Calculated properties

monoclinic Ga2O3, sulfur–vacancy complex (S_O–V_O), on the O site with 3 Ga neighbours at a mean 1.91 Å and the O site with 4 Ga neighbours at a mean 2.01 Å, net spin 1 μB at charge +3 and 0 μB at charge +2 by DD-r2SCAN (remark: one charge is never the lowest (negative U); the same atoms are lower as another defect; the pair isn't bound at some charges; such values missed their lab check) => vertical emission energy for radiative capture of an electron by the defect in charge state +3 3.00 eV
HfZrO4 [No. 7], silicon–vacancy complex (Si_Hf–V_O), on the O site with 2 Hf + 2 Zr neighbours at a mean 2.19 Å, net spin 1 μB at charge +1 and 0 μB at charge 0, in a metastable form at charge 0 by HISS (remark: one charge is never the lowest (negative U); the host also self-traps holes; such values missed their lab check) => vertical optical emission energy, defect to valence band, charge 0 before capture 3.90 eV, E_abs for hole photoemission to the valence band from q = +1 (vertical) 5.80 eV
anatase TiO2 [I41/amd], Fe on Ti's site, net spin 3 μB at charge +1 and 4 μB at charge 0 by hybrid DFT (HSE06) (remark: the same atoms are lower as another defect; such energies were too low in their lab check) => vertical emission energy for radiative capture of an electron by the defect in charge state +1 1.67 eV
m-ZrO2, substitutional carbon impurity at the oxygen site, on the O site with 3 Zr neighbours at a mean 2.09 Å, net spin 0 μB at charge +6 and 1 μB at charge +5 by DD-r2SCAN (remark: it has rearranged away from the named sites; one charge is never the lowest (negative U); an unsure charge correction; the host also self-traps holes; such values missed their lab check) => vertical optical emission energy, defect to valence band, charge +5 before capture 1.09 eV, E_abs for hole photoemission to the valence band from q = +6 (vertical) 4.90 eV
4H-SiC, magnesium–vacancy complex (Mg_Si–V_Si), on the quasi-cubic site of Si and the quasi-cubic site of Si, net spin 1 μB at charge -1 and 2 μB at charge -2, in a metastable form at charge -2 by DFT (r2SCAN) (remark: the same atoms are lower as another defect; may be a broken-symmetry spin state; the spin is unsure; the pair isn't bound at some charges; such energies were too low in their lab check) => vertical emission energy for radiative capture of an electron by the defect in charge state -1 0.94 eV, vertical electron photoionization energy of the defect in charge state -2 1.85 eV, vertical optical emission energy, defect to valence band, charge -2 before capture 0.76 eV, E_abs for hole photoemission to the valence band from q = -1 (vertical) 1.66 eV
cuprite Cu2O, substitutional chlorine impurity at the oxygen site, net spin 1 μB at charge 0 and 0 μB at charge -1, in a metastable form at charge 0 by hybrid DFT (HSE06) (remark: it has rearranged away from the named sites; one charge is never the lowest (negative U); such energies were too low in their lab check) => vertical emission energy for radiative capture of an electron by the defect in charge state 0 1.10 eV, vertical electron photoionization energy of the defect in charge state -1 1.59 eV, vertical optical emission energy, defect to valence band, charge -1 before capture 0.44 eV, E_abs for hole photoemission to the valence band from q = 0 (vertical) 0.93 eV
Si-I, gold–boron complex (Au_Si–B_Si), net spin 2 μB at charge 0 and 3 μB at charge -1 by hybrid DFT (HSE06) (remark: the spin is unsure; the pair isn't bound at some charges; such energies were too low in their lab check) => vertical emission energy for radiative capture of an electron by the defect in charge state 0 0.48 eV, vertical electron photoionization energy of the defect in charge state -1 0.66 eV, vertical optical emission energy, defect to valence band, charge -1 before capture 0.48 eV, E_abs for hole photoemission to the valence band from q = 0 (vertical) 0.66 eV
cubic diamond (C), NV center (N_C–V_C), net spin 1 μB at charge 0 and 2 μB at charge -1 by hybrid DFT (HSE06) (remark: may be a broken-symmetry spin state; such energies were too low in their lab check) => vertical emission energy for radiative capture of an electron by the defect in charge state 0 2.59 eV, vertical electron photoionization energy of the defect in charge state -1 2.80 eV, vertical optical emission energy, defect to valence band, charge -1 before capture 2.50 eV, E_abs for hole photoemission to the valence band from q = 0 (vertical) 2.70 eV
beta-Si3N4 [No. 176], carbon–hafnium complex (C_Si–Hf_Si), net spin 0 μB at charge 0 and 1 μB at charge -1 by hybrid DFT (HSE06) (remark: such energies were too low in their lab check) => vertical emission energy for radiative capture of an electron by the defect in charge state 0 1.49 eV, vertical electron photoionization energy of the defect in charge state -1 3.32 eV, vertical optical emission energy, defect to valence band, charge -1 before capture 2.45 eV, E_abs for hole photoemission to the valence band from q = 0 (vertical) 4.28 eV
wurtzite GaN [P63mc], Fe on Ga's site next to interstitial F, net spin 3 μB at charge +1 and 4 μB at charge 0, in a metastable form at charge +1 by hybrid DFT (HSE06) (remark: the same atoms are lower as another defect; the pair isn't bound at some charges; one charge would lose its carrier to a band; such energies were too low in their lab check) => vertical emission energy for radiative capture of an electron by the defect in charge state +1 2.89 eV, E_abs for hole photoemission to the valence band from q = +1 (vertical) 0.32 eV
zinc-blende ZnSe, substitutional titanium impurity at the zinc site, net spin 1 μB at charge +1 and 2 μB at charge 0 by HISS (remark: such values missed their lab check) => vertical emission energy for radiative capture of an electron by the defect in charge state +1 1.15 eV, vertical electron photoionization energy of the defect in charge state 0 1.88 eV, vertical optical emission energy, defect to valence band, charge 0 before capture 0.98 eV, E_abs for hole photoemission to the valence band from q = +1 (vertical) 1.71 eV
wurtzite ZnO, substitutional antimony impurity at the zinc site, net spin 1 μB at charge +2 and 0 μB at charge +1 by DFT (r2SCAN) (remark: one charge is never the lowest (negative U); such energies were too low in their lab check) => vertical emission energy for radiative capture of an electron by the defect in charge state +2 0.19 eV, E_abs for hole photoemission to the valence band from q = +2 (vertical) 1.07 eV
alpha-quartz SiO2, phosphorus–oxygen complex (P_Si–O_i), net spin 1 μB at charge 0 and 0 μB at charge -1, in a metastable form at charge 0 by hybrid DFT (HSE06) (remark: such energies were too low in their lab check) => vertical emission energy for radiative capture of an electron by the defect in charge state 0 2.74 eV, vertical electron photoionization energy of the defect in charge state -1 6.92 eV, vertical optical emission energy, defect to valence band, charge -1 before capture 0.90 eV, E_abs for hole photoemission to the valence band from q = 0 (vertical) 5.08 eV
m-HfO2, tin–hydrogen complex (Sn_Hf–H_i), net spin 1 μB at charge 0 and 0 μB at charge -1, in a metastable form at charge 0 by hybrid DFT (HSE06) (remark: one charge is never the lowest (negative U); it has rearranged away from the named sites; such energies were too low in their lab check) => vertical emission energy for radiative capture of an electron by the defect in charge state 0 1.19 eV, vertical electron photoionization energy of the defect in charge state -1 4.69 eV
cassiterite (SnO2), substitutional silicon impurity at the tin site, net spin 1 μB at charge +1 and 0 μB at charge 0 by hybrid DFT (HSE06) (remark: such energies were too low in their lab check) => vertical emission energy for radiative capture of an electron by the defect in charge state +1 1.05 eV, E_abs for hole photoemission to the valence band from q = +1 (vertical) 1.81 eV
ZB InP, substitutional manganese impurity at the indium site, net spin 4 μB at charge 0 and 5 μB at charge -1 by DFT (r2SCAN) (remark: depends on the cell's size; such energies were too low in their lab check) => vertical emission energy for radiative capture of an electron by the defect in charge state 0 0.76 eV, vertical electron photoionization energy of the defect in charge state -1 0.90 eV, vertical optical emission energy, defect to valence band, charge -1 before capture 0.13 eV, E_abs for hole photoemission to the valence band from q = 0 (vertical) 0.27 eV
c-In2O3, nitrogen–vacancy complex (N_O–V_In), on the In site with 6 O neighbours at a mean 2.19 Å, net spin 1 μB at charge +3 and 0 μB at charge +2 by DFT (r2SCAN) (remark: it has rearranged away from the named sites; one charge is never the lowest (negative U); the same atoms are lower as another defect; one charge would lose its carrier to a band; such energies were too low in their lab check) => vertical emission energy for radiative capture of an electron by the defect in charge state +3 1.34 eV
zinc-blende SiGe, boron–vacancy complex (B_Si–V_Si), an ordered alloy, net spin 2 μB at charge -1 and 1 μB at charge -2 by DFT (r2SCAN) (remark: the spin is unsure; the pair isn't bound at some charges; such energies were too low in their lab check) => vertical emission energy for radiative capture of an electron by the defect in charge state -1 0.11 eV, vertical electron photoionization energy of the defect in charge state -2 0.31 eV, vertical optical emission energy, defect to valence band, charge -2 before capture 0.46 eV, E_abs for hole photoemission to the valence band from q = -1 (vertical) 0.67 eV
α-Al2O3 [No. 167], carbon–vacancy complex (C_Al–V_O), net spin 0 μB at charge +1 and 1 μB at charge 0, in a metastable form at charge 0 by HISS (remark: one charge is never the lowest (negative U); such values missed their lab check) => vertical emission energy for radiative capture of an electron by the defect in charge state +1 2.35 eV, vertical electron photoionization energy of the defect in charge state 0 5.79 eV, vertical optical emission energy, defect to valence band, charge 0 before capture 3.65 eV, E_abs for hole photoemission to the valence band from q = +1 (vertical) 7.10 eV
hexagonal GeO2, substitutional aluminum impurity at the germanium site, net spin 2 μB at charge +1 and 1 μB at charge 0, in a metastable form at charge +1 by HISS (remark: such values missed their lab check) => vertical emission energy for radiative capture of an electron by the defect in charge state +1 4.25 eV, E_abs for hole photoemission to the valence band from q = +1 (vertical) 2.66 eV
hexagonal La2O3 [P-3m1], Sn on La's site, net spin 1 μB at charge -2 and 0 μB at charge -3 by DD-r2SCAN (remark: one charge is never the lowest (negative U); the same atoms are lower as another defect; the host also self-traps holes; such values missed their lab check) => vertical optical emission energy, defect to valence band, charge -3 before capture 3.82 eV, E_abs for hole photoemission to the valence band from q = -2 (vertical) 5.78 eV
bixbyite Y2O3, yttrium vacancy, on the Y site with 6 O neighbours at a mean 2.28 Å, net spin 1 μB at charge 0 and 0 μB at charge -1 by DFT (r2SCAN) (remark: one charge is never the lowest (negative U); such energies were too low in their lab check) => vertical emission energy for radiative capture of an electron by the defect in charge state 0 2.01 eV, vertical electron photoionization energy of the defect in charge state -1 4.46 eV
HfSiO4 [I41/amd], vanadium (V, which isn't a vacancy) on Hf's site, net spin 0 μB at charge +1 and 1 μB at charge 0 by DD-r2SCAN (remark: such values missed their lab check) => vertical emission energy for radiative capture of an electron by the defect in charge state +1 6.25 eV, vertical electron photoionization energy of the defect in charge state 0 8.05 eV, vertical optical emission energy, defect to valence band, charge 0 before capture 0.54 eV, E_abs for hole photoemission to the valence band from q = +1 (vertical) 2.33 eV
InGaZnO4 [No. 10], hafnium–vacancy complex (Hf_In–V_Ga), with its cations ordered, on the In site with 6 O neighbours at a mean 2.19 Å, net spin 3 μB at charge +3 and 2 μB at charge +2 by DD-r2SCAN (remark: the same atoms are lower as another defect; the spin is unsure; an unsure charge correction; such values missed their lab check) => vertical emission energy for radiative capture of an electron by the defect in charge state +3 1.56 eV, vertical electron photoionization energy of the defect in charge state +2 4.01 eV, vertical optical emission energy, defect to valence band, charge +2 before capture 0.07 eV, E_abs for hole photoemission to the valence band from q = +3 (vertical) 2.52 eV